Simulation summary

AcTl2Na3O6 [C2/m]; r²SCAN shifted to the HSE06 gap; refractive index at 589 nm (at 31° from c): 2.14; refractive index at 589 nm (along b): 2.26; refractive index at 589 nm (at 44° from a): 2.28
CuPt9Nb2 [P4/mmm]; r²SCAN; quadrupole coupling size (Cu): 12.9 MHz; highest NQR line (Cu): 6.44 MHz
BaPd2In [P63/mmc]; r²SCAN; nearest neighbours (Pd–In): 2.73 Å; nearest neighbours (Ba–Pd): 3.22 Å
Ba2CuZn3Ga4 [P-4m2]; r²SCAN; mean Bader charge (Ba): 1.22 e; mean Bader charge (Cu): -0.35 e; mean Bader charge (Zn): -0.27 e; mean Bader charge (Ga): -0.32 e
Tc2Y5O12 [C2/m]; r²SCAN; electron mass (along b): 14 m_e; electron mass (at 3° from a): 21 m_e; electron mass (at 3° from the normal to the ab plane): 34 m_e
SnAg3Br2F6 [C2/m]; r²SCAN; mean Bader basin volume (Ag): 19.0 Å³; mean Bader basin volume (Sn): 9.4 Å³; mean Bader basin volume (Br): 29.5 Å³; mean Bader basin volume (F): 14.9 Å³
In2Pd8Ti [C2/m]; r²SCAN; resistivity times mean free path along worst axis: 21.0 ×10⁻¹⁶ Ω m²
Nb3Sr2FrO10 [P4/mmm]; r²SCAN; formation energy: -3.06 eV per atom
AgCaF5 [P-1]; r²SCAN; field gradient Vzz (Ca): 1.89 ×10²¹ V/m²; field gradient's asymmetry (Ca): 0.57; quadrupole coupling size (Ca): 1.87 MHz; highest NQR line (Ca): 0.386 MHz
Fe2Ac3LiO9 [P-3m1]; r²SCAN+U; plasma frequency: 1.18 eV; rms Fermi velocity: 2.95 ×10⁵ m/s; resistivity times mean free path: 107 ×10⁻¹⁶ Ω m²; lowest plasma frequency: 0.92 eV; highest plasma frequency: 1.30 eV; resistivity times mean free path along best axis: 89.7 ×10⁻¹⁶ Ω m²
Pd7InAs2Te2 [I4/mmm]; r²SCAN; mean Bader basin volume (Pd): 17.7 Å³; mean Bader basin volume (In): 14.8 Å³; mean Bader basin volume (As): 19.5 Å³; mean Bader basin volume (Te): 26.9 Å³
CaFrH3 [Pm-3m]; r²SCAN; energy above hull: 13 meV/atom; density: 4.41 g/cm³; formation energy with spin-orbit coupling: -0.475 eV/atom
Rb2Te2Se3 [C2/m]; r²SCAN+rVV10; mean Bader basin volume (Rb): 29.7 Å³; mean Bader basin volume (Te): 35.8 Å³; mean Bader basin volume (Se): 39.9 Å³
SrCu6P2 [P4/mmm]; r²SCAN; nearest neighbours (Cu–P): 2.28 Å; nearest neighbours (Cu–Cu): 2.50 Å; nearest neighbours (Sr–P): 3.28 Å
IrK2RbO2 [Pnnm]; r²SCAN; volume: 23.4 Å³ per atom
VTiCAs [P-3m1]; r²SCAN; states at the Fermi level: 0.25 per eV per atom